Q: What does r2SCAN+rVV10 give for tetragonal Ba2H2Te (No. 139)?
A: The E_f is -1.25 eV/atom.

Task: estimate the r2SCAN+rVV10 result for SrMg2As2 (P-3m1).
Answer: E_f -1.16 eV/atom

Q: What does r²SCAN give for tetragonal SrLaAlO4 (No. 107)?
A: The E_f is -3.44 eV/atom.

Q: What does r²SCAN give for hexagonal BaPtSn (No. 187)?
A: The E_f is -0.84 eV/atom.